{"formula": "F* on Mo(100)", "case": "F adlayer at 10.1 at./nm² (8 at./cell), energetically preferred site of the most weakly held atom, rest of the layer still on the surface", "xc": "rev-vdW-DF2", "lowest of the three F normal-mode frequencies in a rigid host [1/cm]": 163, "median of the three fluorine vibration frequencies in the rigid-lattice approximation [1/cm]": 235, "wavenumber ν̃ of the highest of three localised fluorine vibrations in a static lattice [1/cm]": 371}
{"formula": "interstitial F atom beneath the Ru(10-10) surface", "case": "1.4 F atoms/nm², lowest-energy site within 2.15 Å below the surface", "xc": "rev-vdW-DF2", "remark": "a host atom moved far off its site", "lowest of the three F normal-mode frequencies in a rigid host [1/cm]": 225, "median of the three fluorine vibration frequencies in the rigid-lattice approximation [1/cm]": 227, "wavenumber ν̃ of the highest of three localised fluorine vibrations in a static lattice [1/cm]": 404}
{"formula": "the transition state for diffusion of F into the Si/Ti-terminated Ti5Si3(0001) surface", "case": "2.1 F atoms/nm², between its most stable site on the surface and that up to 2.15 Å deep", "xc": "rev-vdW-DF2", "frequency ν of the softer of the two F vibrations perpendicular to the diffusion path, host held fixed [1/cm]": 409, "frozen-host vibration frequency of the fluorine atom for the harder of its two modes transverse to the path [1/cm]": 409}